Calculated properties

In experiments on NiSi2 (Fm-3m), the work function is 5.03 eV. At the GGA-PBE level, the (110) surface of NiSi2 (nickel disilicide) in Fm-3m, No. 225 (7.6 Å film) shows a workfunction of 4.50 eV.
According to GGA-PBE, the (101) surface of LaCo2As2 in I4/mmm (3.8 Å film) has a workfunction of 4.46 eV.
At the r2SCAN+rVV10 level, the (110) surface of PdAsSe in P213 (8.6 Å film) shows a workfunction of 5.21 eV.
According to WC, the (010) surface of C3NbTaW in Imm2, No. 44 (4.4 Å film) has a workfunction of 3.54 eV.
At the vdW-DF-cx level, the (100) surface of BiSbSr4 in I4mm, No. 107 (10.0 Å film) shows a workfunction of 1.34 eV.
At the HSEsol level, a slab model of the (001) surface of Co3Se4 (tricobalt tetraselenide) (about 11 Å thick, with Te for the outermost Se) (remark: doubtful: this k-mesh is coarse for a metal) shows a workfunction of 4.82 eV.
According to r²SCAN, a slab model of the (101) surface of CoSn2 (cobalt distannide) (about 8 Å thick, with Si for the outermost Sn) has a workfunction of 4.64 eV.
According to GGA-PBE, the (11-20) surface of CoPtSi4 in R-3m, No. 166 (7.8 Å film) has a workfunction of 5.01 eV.
At the GGA-PBEsol level, the (110) surface of tetragonal lanthanum dicarbide in I4/mmm, No. 139 (16.5 Å film) shows a workfunction of 2.49 eV.
According to GGA-PBE, a slab model of the (0001) surface of VSi2 (vanadium disilicide) (about 8 Å thick, with Nb for the outermost V) (remark: doubtful) has a workfunction of 3.69 eV.
According to GGA-PBEsol, the (001) surface of MnP (manganese phosphide) in Pnma, No. 62 (11.6 Å film) has a workfunction of 4.96 eV.
At the GGA-PBEsol level, the (001) surface of MnP-type platinum monogermanide (15.2 Å film) shows a workfunction of 4.66 eV.
At the GGA-PBEsol level, the (100) surface of NbO4Ti in I-4m2, No. 119 (3.9 Å film) shows a workfunction of 3.99 eV.
At the DFT-LDA level, the (010) surface of B2NbTa in Amm2, No. 38 (9.8 Å film) shows a workfunction of 4.34 eV.
According to GGA-PBEsol, the (110) surface of GeSiTi in F222, No. 22 (8.5 Å film) has a workfunction of 4.07 eV.
At the GGA-PBEsol level, the (110) surface of TiCoCuAl in Pmm2 (6.5 Å film) shows a workfunction of 4.49 eV.